DFT results

rubidium copper sulfide (Rb3Cu8S6) (space group C2/m); PET-MAD corrected by r2SCAN, by classical dynamics (remark: an upper limit); logarithm of the copper tracer diffusion coefficient D* (or its upper limit) in the pristine crystal at 600 K -6.60 log₁₀ of cm²/s
barium erbium copper selenide (BaErCuSe3) (space group Cmcm); PET-OMat corrected by r2SCAN, by classical dynamics (remark: an upper limit); logarithm of the copper tracer diffusion coefficient D* (or its upper limit) in the pristine crystal at 600 K -8.26 log₁₀ of cm²/s